We ran r²SCAN on Mn6AlSi (space group C2/m) and found that its volume is 13 A^3/atom.
When La<sub>3</sub>HgN (space group C2/m, monoclinic) is calculated with r²SCAN, the volume is 27 A^3/atom.
We ran r²SCAN+rVV10 on Ta<sub>2</sub>Se (space group P4/nmm, tetragonal) and found that its density is 12.94 g/cm3, its E<sub>compound</sub> − E<sub>competing</sub> phases is -4 meV atom⁻¹, its cohesion energy is 7.00 eV atom⁻¹ and its total DOS at the Fermi energy is 0.62 per eV per atom.
We ran r²SCAN on Cu<sub>9</sub>Si<sub>2</sub>O<sub>8</sub>(NO<sub>3</sub>) (space group P1, triclinic) and found that its net spin moment is 0.0 μB per atom.
We ran RPBE on the (111) ScNi<sub>4</sub>Sn surface (space group F-43m, cubic) (remark: on the Sn side of (111), C next to Ni and Sc, O to Ni, Sc and Sn) and found that its E<sub>ads</sub>(dissociated CO, adjacent fragments, RPBE) is -0.47 eV.
We ran r²SCAN on interstitial P in NiPtSi2 (space group P21/m) (remark: with the framework broken) and found that its binding energy (BE) of one additional P atom is -2.16 eV.
We ran r²SCAN on the (001) surface of BaCu2GeS4 (space group I-42m) and found that its valence band maximum below the vacuum level is 5.2 eV.
We ran r²SCAN+rVV10 on the (132) surface of Mg4CdTe5 (space group I-4) and found that its surface energy is 0.5 J m-2.
When KFeAs2O7 (space group P-1) is calculated with HSE06, the calculated band-gap energy is 4.2 eV.
We ran r²SCAN on a neutral vacancy on the nitrogen sublattice in Ca<sub>4</sub>N<sub>2</sub>S (space group Pnma, orthorhombic) (N-rich) and found that its formation enthalpy is 3.7 eV.
We ran the study of a defect (r²SCAN+rVV10, along one configuration coordinate) on silicon incorporated on the sulfur sublattice in Mg<sub>4</sub>Se<sub>3</sub>S (space group R3m, rhombohedral) and found that its defect luminescence FWHM at 300 K is 0.70 eV and its Huang–Rhys parameter S of the defect center is 87.2.
We ran r²SCAN on orthorhombic DyAlO<sub>3</sub> and found that its bulk modulus K is 213 GPa.